{"formula": "O4VW(1 0 0)", "sg": "Pmn2_1", "case": "5.6 Å slab", "xc": "r²SCAN", "electron affinity [eV]": 4.00}